1. hydroxylated monoclinic ZrO2(-111), with 4.5 bridging OH per nm², surface Zr atom (bonded to 6 O, and to N of the adsorbate; 1.3 Å below the adsorbate-free surface's top heavy atom) beside the adsorbed product of the step O-H* + O-Zr(C5H5)(NMe2)2* → (O)2Zr(C5H5)(NMe2)* + HNMe2 (earlier: ZrCp(NMe2)3 binds at O-H and loses NMe2 as HNMe2), coverage 0.75 per nm²: r2SCAN ΔSCF on r2SCAN+rVV10 geometries (remark: its lab check passed, but had no case like this; its calibration, in a metal, may not carry over; the product may have lower forms; less sure for a transition metal in a compound) binding energy Eb of the zirconium 3d5/2 level with respect to the vacuum level of the surface without adsorbates (calibrated to one measured line) 186.08 eV